[DFT-HSE06] wurtzite CdS (P6₃mc, hexagonal), C dopant on a Cd site: nearest-neighbour C–S distance, charge state +2 = 1.71 Å, magnitude of the C displacement from its lattice site for defect charge +2 = 0.97 Å, nearest-neighbour C–S distance, charge state +1 = 1.76 Å, magnitude of the C displacement from its lattice site for defect charge +1 = 0.89 Å, nearest-neighbour C–S distance, charge state 0 = 1.76 Å, magnitude of the C displacement from its lattice site for defect charge 0 = 0.96 Å
[DD-RSH-CAM] 3R-MoS2 (R3m), C on Mo's site: nearest-neighbour C–S distance, charge state 0 = 1.83 Å, magnitude of the C displacement from its lattice site for defect charge 0 = 0.90 Å, nearest-neighbour C–S distance, charge state -2 = 1.82 Å, magnitude of the C displacement from its lattice site for defect charge -2 = 0.81 Å
[r²SCAN+rVV10] 2H-WS2 (P63/mmc), interstitial C: nearest-neighbour C–S distance, charge state -1 = 1.67 Å, nearest-neighbour C–S distance, charge state -2 = 1.69 Å
[r²SCAN+rVV10] Ge₄Se₃S (P1̄, triclinic), interstitial C, chemically ordered alloy: nearest-neighbour C–S distance, charge state +2 = 1.80 Å, nearest-neighbour C–S distance, charge state +1 = 1.77 Å, nearest-neighbour C–S distance, charge state 0 = 1.79 Å, nearest-neighbour C–S distance, charge state -1 = 1.72 Å, nearest-neighbour C–S distance, charge state -2 = 1.75 Å